Computed values

r2SCAN+rVV10 with HSE06 band edges gives a F-on-O substitution in As2SO6 in P21212, No. 18 (Wyckoff site 4c, atomic coordinates 0.09, 0.24, 0.87) (remark: further charges may be stable) a (1+/1-) charge transition level above the VBM of 3.05 eV and a (1+/1-) charge transition level below the CBM of 2.74 eV.

r2SCAN meta-GGA predicts that a C-on-Al substitution adjacent to a Zr-on-Al substitution in corundum (aluminum(III) oxide) (remark: C_Al–Zr_Al(0) has rearranged away from the named sites) has a binding energy (energy released on pairing) for (C_Al-Zr_Al)⁰ formed from C_Al¹⁻ + Zr_Al¹⁺ of 2.05 eV.

r2SCAN with HSE06 band edges gives Tb on Sr's site in matlockite-type SrClF in P4/nmm (remark: further charges may be stable) a N_unpaired (excluding 4f, q = +1) of 0.00 and a N_unpaired (excluding 4f, q = 0) of 1.

r2SCAN with HSE06 band edges predicts that a vacancy on the Si sublattice in thortveitite-type YPS (remark: further charges may be stable) has a number of unpaired electrons per defect of charge +1 of 1, a number of unpaired electrons per defect of charge 0 of 0.00, a number of unpaired electrons per defect of charge -1 of 1, a number of unpaired electrons per defect of charge -2 of 0.00 and a number of unpaired electrons per defect of charge -4 of 0.00.

HSE06 hybrid DFT predicts that a N-on-O substitution adjacent to a vacancy on the Ga sublattice in β-gallium sesquioxide in C2/m, No. 12 (remark: N_O–v_Ga can rearrange into a lower defect; v_Ga can rearrange into a lower defect) has a binding energy (energy released on pairing) for neutral pair from neutral constituents of 2.91 eV.

r2SCAN meta-GGA gives a neutral vacancy on the Ni sublattice in CeMgNi4 in F-43m, No. 216 (Ni-rich conditions) a formation energy without structural relaxation of 1.89 eV and a total moment difference (final − initial) of 0.0 μ_B.

r2SCAN meta-GGA predicts that a (01-12)-oriented Th2Zn17-type Y2Co17 surface (a half layer of Co termination above YCo) has an isotropic surface stress f (tensile positive) of 1.4 N/m.

r2SCAN with HSE06 band edges predicts that an Al-on-Sn substitution in barium copper tin sulfide (BaCu2SnS4) in P3121, No. 152 (at the defect's most favorable μ limit) has a ΔEf(q = +1) with the Fermi energy at the VBM of 1.09 eV, a ΔEf(q = 0) with the Fermi energy at the VBM of 0.85 eV and a ΔEf(q = -1) with the Fermi energy at the VBM of 0.92 eV.

r2SCAN+rVV10 with HSE06 band edges predicts that Te vacancy in Ag2HgGeTe3Se in Cm (site 2a at 0.67 0 0.21, in the growth that favours it most) (remark: further charges may be stable) has a defect formation enthalpy with the Fermi energy at midgap of 1.28 eV.

r2SCAN+rVV10 predicts that a statistically disordered mixed crystal of MgxMn1−xTe (x = 0.75) in P63mc, No. 186 has a mean nearest-neighbour Mg–Te distance of 2.79 Å and a mean nearest-neighbour Mn–Te distance of 2.74 Å.

r2SCAN meta-GGA gives a neutral Se vacancy in LaCrSe3 in Pnma (site 4c at 0.49 0.25 0.11, Se-rich) a formation energy of 2.56 eV.

r2SCAN+rVV10 predicts that Cd4TeSe2S in I-42m, No. 121 has an atomic volume of 28.9 Å³ per atom.

r2SCAN meta-GGA gives the (112) surface of FeIr3 in I4/mmm (ending in FeIr3 over FeIr3) a shift of the outer Ir atoms toward the vacuum, relative to the slab midplane of -0.06 Å and a shift of the outer Fe atoms toward the vacuum, relative to the slab midplane of 0.00 Å.

r2SCAN+rVV10 with HSE06 band edges predicts that a Se-on-Ge antisite defect in Ge3TeSe2 in P3m1, No. 156 (on the 1b lattice site, (x, y, z) = (1/3, 2/3, 0.32)) (remark: further charges may be stable) has a (0/2-) charge transition level above the VBM of 0.14 eV and a (0/2-) charge transition level below the CBM of 0.55 eV.

r2SCAN+rVV10 with HSE06 band edges gives a Li-on-Cd substitution in Cd2TeSe in I-42d, No. 122 (at the defect's most favorable μ limit) a defect formation enthalpy with the Fermi energy at midgap of 0.44 eV.

HSE06 hybrid DFT predicts that a (100)-oriented double perovskite Sr2CrNbO6 surface (Sr2O2 termination above CrNbO4, from the bulk band edges) has an ionization potential (IP) of 4.23 eV.

r2SCAN+rVV10 gives a (001)-oriented surface of lanthanum diantimonide (LaSb2) in Cmce, No. 64 (Sb termination above La) an E_vac − EF of 4.69 eV.

r2SCAN meta-GGA gives a Mg-on-Zn substitution adjacent to a vacancy on the Zn sublattice in wurtzite zinc monoxide a (1+/0) charge transition level above the VBM of -0.19 eV, a (0/1-) charge transition level above the VBM of 0.18 eV and a (1-/2-) charge transition level above the VBM of 0.56 eV.

r2SCAN with HSE06 band edges gives Te on S's site in Cu2Ga2TeS3 in C2 (site 4c at 0.25 0.28 0.75, in the growth that favours it most) a ΔEf(q = 0) with the Fermi energy at the VBM of 0.17 eV, a ΔEf(q = -1) with the Fermi energy at the VBM of 2.50 eV and a ΔEf(q = -2) with the Fermi energy at the VBM of 4.54 eV.

r2SCAN+rVV10 gives a (01-4)-oriented NbSbF10 surface in P-1, No. 2 (4 F (out of 7 F) termination above 3 F (out of 7 F) and Nb2Sb2F6, from the bulk band edges) a conduction band minimum below the vacuum level of 5.48 eV.

r2SCAN meta-GGA predicts that a (001)-oriented orthorhombic ruthenium diboride surface (Ru termination above 2 B) has a shift of the outer Ru atoms toward the vacuum, relative to the slab midplane of -0.11 Å.

r2SCAN+rVV10 predicts that a (10-1)-oriented ZrSe2S surface in P21/m, No. 11 (S termination above 2 Se) has an E_surf of 0.33 J m-2.

r2SCAN with HSE06 band edges predicts that a vacancy on the W sublattice in Sc2WO6 in P42/mnm, No. 136 has a number of unpaired electrons per defect of charge -6 of 0.00.

r2SCAN+rVV10 with HSE06 band edges predicts that an O-on-Te substitution in InSiTe in R-3m, No. 166 (at the defect's most favorable μ limit) has a ΔEf(q = 0) with the Fermi energy at the VBM of 1.78 eV.

r2SCAN+rVV10 with HSE06 band edges predicts that a S-on-Se antisite defect in W3Se4S2 in P-6m2, No. 187 (2g (0, 0, 0.4), in the defect's most favourable growth limit) (remark: The perfect crystal gains by a distortion that a defect or a carrier set off in another calculation, so it is probably unstable at 0 K, and these numbers are for the undistorted form) has a ΔEf(q = 0) with the Fermi energy at the VBM of -0.01 eV.

r2SCAN with HSE06 band edges gives a P-on-As antisite defect in Cd2Si2AsP3 in C2, No. 5 (at the defect's most favorable μ limit) a ΔEf(q = 0) with the Fermi energy at the VBM of -0.02 eV.

r2SCAN meta-GGA predicts that the (100) surface of LaBi3Mn4O12 in Pm (ending in 2 O over O, LaBiMn2, O, 2 O, 2 O and O and, on the other side, ending in 2 O over O and Bi2Mn2) has a surface energy γ̄ (mean of top and bottom surfaces) of 0.96 J m-2 and an average of the principal surface stresses (mean of both faces, tension positive) of 1.8 N/m.

HSE06 hybrid DFT gives a (001)-oriented AgInGa4Te8 surface in C2, No. 5 (a half layer of Te termination above Te and AgGa, from the bulk band edges) an ionization potential (IP) of 6.00 eV.

r2SCAN meta-GGA gives a Nb-on-Zr substitution adjacent to a Sr-on-Zr substitution in m-zirconium(IV) oxide (remark: the host may rearrange around Nb_Zr–Sr_Zr(+1); the host may rearrange around Sr_Zr(0)) a binding energy (energy released on pairing) for (Nb_Zr-Sr_Zr)¹⁺ formed from Nb_Zr¹⁺ + Sr_Zr⁰ of 0.17 eV.

DD-RSH-CAM gives a Li-on-Mg substitution in MgHgSe2 in P-4m2, No. 115 a (1+/1-) charge transition level above the VBM of 0.66 eV and a (1+/1-) charge transition level below the CBM of 1.33 eV.

r2SCAN meta-GGA gives Ti2InN MAX phase an atomic volume of 14.3 Å³ per atom.

r2SCAN meta-GGA gives a (101)-oriented InAlN2 surface in I-42d, No. 122 (a half layer of N termination above In) an E_surf of 2.47 J m-2.